Calculated properties

Al2GaP3 (No. 119), -1% biaxial strain in the (100) plane | PBE0@PBE | calculated E_g^dir: 3.154 eV